Calculated properties

Ba2CuAgSb2 (P-6m2), -1% uniaxial strain parallel to [11-20] by PBEsol -> volume 29.3 A^3/atom